Formula & Space group & System & Theory & Remark & Result & observed \\
\hline
Cd3 Pr1 & Fm-3m, no. 225 & - & DFT-PBE & not the ground state & net magnetic moment 0.60 μB per atom & - \\
hexagonal close-packed Rh(11-20) surface & - & 6.8 Å film & DFT (LDA) & doubtful: it includes the strain energy of another functional's geometry & surface energy 3.01 J/m² & - \\
Pb1 Se2 Sn1 Te1 & R3m, no. 160 & - & optB86b-vdW & - & density of states within about 0.2 eV of the Fermi level 0.382 states/eV per atom & - \\
rock-salt SnTe(110) surface & Fm-3m, no. 225 & 11.3 Å film & DFT-PBE & - & mean distance to the nearest neighbour 3.087 Å; distance between the film's outermost nuclei 8.924 Å; shortest distance between two atoms 3.038 Å & - \\
Pb2 W1(0001) surface & P6$_2$22, no. 180 & 7.6 Å film & DFT-PBE & - & density of states within about 0.2 eV of the Fermi level 1.344 states/eV per atom & - \\
Mo1 S4 W1 & Pm, no. 6 & - & DFT-PBE & doubtful: it includes the strain energy of another functional's geometry & formation energy -0.83 eV per atom & - \\
Al2 Cu1 Ru1(110) surface & P4/mmm, no. 123 & 6.4 Å film & DFT (LDA) & doubtful: it includes the strain energy of another functional's geometry & surface energy 2.14 J/m² & - \\
dhcp Al & P63/mmc & (0001) surface, 16.6 Å film & EAM (force field) & - & surface energy 0.86 J/m² & Al (Fm-3m): mean surface energy = 1.12 J/m² \\
Mo1 W4(010) surface & Fmmm, no. 69 & 9.0 Å film & EAM (force field) & - & surface energy 2.49 J/m² & - \\
Al1 Ga1 P2(11-20) surface & P3m1, no. 156 & 3.9 Å film & SevenNet-0 (machine-learned potential) & - & surface energy 0.60 J/m² & - \\
β-Y$_2$Si$_2$O$_7$ & C2/m, no. 12 & - & DFT-PBE & - & shortest distance between two atoms 1.638 Å & - \\
Ge1 Si3 Sn2 & Imm2, no. 44 & neutral missing tin atom (next to 2 Si and 2 Sn), 30-atom cell & DFT-PBE & - & mean outward shift of the defect site's first shell of neighbours -0.446 Å; largest shift of a host atom 0.568 Å & - \\